Q: What does r2SCAN+rVV10 give for the band of the O-H stretch of OH bonded to Si (the lower in wavenumber of 2 such; one mode per cell) at the reacting site after the step Zn-O-H* + HfCl4 → Zn-O-HfCl3* + HCl (earlier: ZnMe2 binds at O-H and loses Me as CH4, then H2O replaces the grafted group's Me with OH, releasing CH4) on hydroxylated α-cristobalite SiO2(101) (single silanols, 4.9 OH/nm²) (slab model with a cell area of 1.6 nm²) (remark: such values missed their lab check in r2SCAN+rVV10; the product may have lower forms)?
A: The harmonic vibrational wavenumber ν̃ is 3764 1/cm, the anharmonic wavenumber estimated from a Morse potential is 3577 1/cm and the harmonic wavenumber ν̃ of the deuterated analogue (D instead of H) is 2740 1/cm.

Task: estimate the r²SCAN result for gallium-site boron next to interstitial beryllium in hexagonal GaN (charge 0, C1 but nearly Cs symmetry, local vibrational mode: the 11th highest of 13, in a phonon gap) (remark: its lab check passed, but had no case like this).
Answer: ω_harm 411 1/cm and harmonic LVM frequency for ¹⁰B instead of ¹¹B at the defect B site 413 1/cm

Task: estimate the rev-vdW-DF2 result for the band of the antisymmetric C-H stretch of CH3 bonded to N (the 3rd highest in wavenumber of 3 such; one mode per cell) at the reacting site after the step N-H* + Hf(NMe2)4 → N-Hf(NMe2)3* + HNMe2 on β-Si3N4(10-10) with NH2 and NH coverages of 4.5 and 4.5 nm⁻² (slab model with a cell area of 1.3 nm²) (remark: such values missed their lab check in r2SCAN+rVV10; the product may have lower forms).
Answer: harmonic vibrational wavenumber ν̃ 2797 1/cm

Task: estimate the rev-vdW-DF2 result for the band of the Mo-Cl stretch of Cl bonded to Mo (one mode per cell) at the reacting site after the step MoO2Cl2 → MoO2Cl* + Cl* on bare iridium (111) substrate (slab model with a cell area of 1.0 nm²) (remark: such values missed their lab check in r2SCAN+rVV10; the product may have lower forms).
Answer: harmonic vibrational wavenumber ν̃ 411 1/cm

Q: What does r²SCAN give for germanium-site phosphorus next to an oxygen vacancy defect in alpha-quartz GeO2 [P3121, trigonal] (charge -1, C1 symmetry, local vibrational mode: the 5th highest of 7, mostly of atoms other than the defect's P, in a phonon gap) (remark: its lab check passed, but had no case like this)?
A: The ω_harm is 398 1/cm.

Q: What does rev-vdW-DF2 give for the band of the antisymmetric Mo-O stretch of O bonded to Mo (one mode per cell) at the reacting site before the step O-H* + O-MoO2Cl* → (O)2MoO2* + HCl (earlier: MoO2Cl2 binds at O-H and loses Cl as HCl) on amorphous InGaZnO4 with 6.9 OH per nm² (1.2 nm² cell) (remark: such values missed their lab check in r2SCAN+rVV10; one small patch, and a learned potential made the glass)?
A: The harmonic vibrational wavenumber ν̃ is 909 1/cm.

Task: estimate the r2SCAN+rVV10 result for the band of the wag of SiH2 bonded to C and Si (mixed with the Si-C stretch of CH3 bonded to Si; rock of CH3 bonded to Si; one mode per cell) at the reacting site after the step SiH3CH3(g) → SiH2CH3* + H* (at the two atoms of one dimer (bare Si and bare Si)) on adsorbate-free Si0.5Ge0.5(001)-2×1 (slab model with a cell area of 2.5 nm²) (remark: the product may have lower forms).
Answer: harmonic vibrational wavenumber ν̃ 686 1/cm and harmonic wavenumber ν̃ of the deuterated analogue (D instead of H) 509 1/cm

Task: estimate the r²SCAN result for phosphorus-site oxygen next to a phosphorus-on-indium antisite in ZB InP (charge +1, C3v symmetry, local vibrational mode: the 7th highest of 7 found about its light atoms, 2-fold degenerate, in a phonon gap) (remark: its lab check passed, but had no case like this; further local modes may be missing).
Answer: ω_harm 186 1/cm

Q: What does rev-vdW-DF2 give for the band of the antisymmetric Zr-O stretch of OH bonded to two Zr (2 modes per cell) at the reacting site after the step O-H* + HfCl4 → O-HfCl3* + HCl on hydroxylated m-ZrO2(001) (7.5 μ-OH per nm²) (slab model with a cell area of 1.1 nm²) (remark: such values missed their lab check in r2SCAN+rVV10; the product may have lower forms; less sure, as it couples to atoms that were held)?
A: The harmonic freq. (intensity-weighted avg.) is 523 1/cm.

Q: What does PBEsol give for the band of the S-H stretch of weakly hydrogen-bonded SH2 bonded to Zn (the higher in wavenumber of 2 such; one mode per cell) at the reacting site after the step S-H* + MoO2Cl2 → S-MoO2Cl* + HCl on one-third dissociated H2S monolayer on zinc-blende ZnS(110) (one molecule per surface Zn, fragments SH and H) (slab model with a cell area of 1.2 nm²) (remark: the product may have lower forms)?
A: The harmonic vibrational wavenumber ν̃ is 2346 1/cm.

Task: estimate the r²SCAN result for carbon-site phosphorus next to silicon-site phosphorus in 4H-SiC (4H polytype, charge 0, Cs symmetry, local vibrational mode: the 3rd highest of 3, mostly of atoms other than the defect's P, in a phonon gap) (remark: its lab check passed, but had no case like this).
Answer: ω_harm 706 1/cm

Task: estimate the HSE06 at r2SCAN's lattice result for indium-site germanium next to indium-site silicon in c-In2O3 (charge +2, C1 symmetry, local vibrational mode: the highest of 5 found about its light atoms, mainly a stretch of O-Si) (remark: its lab check passed, but had no case like this).
Answer: ω_harm 835 1/cm